First-principles data

| Formula | Symmetry | System | expt. | Method | Remark | Result |
|---|---|---|---|---|---|---|
| rhombohedral KH3F4 | R-3c | neutral vacancy on the F sublattice (V_F) (next to 1 H), supercell of 32 atoms | - | PW91 | - | calculated widest gap near the Fermi level 4.724 eV; calculated gap between filled and empty levels 4.724 eV |
| cubic Si4GeC3 | P-43m | Sn incorporated on the Si sublattice (Sn_Si), 1 out of 16 | - | LDA | doubtful: it includes the strain energy of another functional's geometry | substitution energy 1.72 eV |
| R8 elemental tin | R-3 | - | Sn (β (white), I41/amd): density = 7.31 g/cm³ (293 K) | PBEsol | - | lattice constant a 11.28 Å; lattice constant c 6.582 Å; density 6.524 g/cm³; mean distance to the nearest neighbour 2.848 Å; shortest distance between two atoms other than H 2.848 Å |
| trigonal In3PAsSb | P3m1 | - | - | MACE-MPA-0 (machine-learned potential) | - | bulk modulus 50 GPa |
| orthorhombic In4AlB3Sb4As4 | Imm2 | - | - | PBE | - | mean distance from B to its 4 nearest neighbours 2.314 Å |
| tetragonal CuO (copper monoxide) | P4_2/mmc | (101)-oriented surface, 7.7 Å thick film | - | PBE | - | density of states within about 0.2 eV of the Fermi level 0.717 states/eV per atom |
| cubic Pd (palladium) | Fm-3m | Fe substitutional (Fe_Pd), 1 out of 27 | - | PET-OMat-S (machine-learned potential) | - | substitution energy -0.67 eV |
| tetragonal lanthanum ruthenium phosphide LaRu2P2 | I4/mmm | (101)-oriented surface, 3.8 Å thick film | - | PBEsol | - | mean distance to the nearest neighbour 2.409 Å; distance between the film's outermost nuclei 2.417 Å; shortest distance between two atoms 2.252 Å |